When an O atom (bonded to 2 Ga and 1 Zn; 2.49 Å from the defect) at interstitial H (charge -1; as H on metal; nearest metals Ga at 1.6 Å, Zn at 2.1 Å, Zn at 2.8 Å, Ga at 2.9 Å and Zn at 3.5 Å) in amorphous ternary oxide containing gallium and zinc in a mole ratio of 2 to 1 is calculated with r2SCAN (remark: such values missed their lab check; a learned potential made the glass; usually not the lowest form at this charge; includes a lasting rearrangement of the glass), the C_Q(¹⁷O) is 5.19 MHz and the asymmetry parameter η of the electric field gradient tensor is 0.65.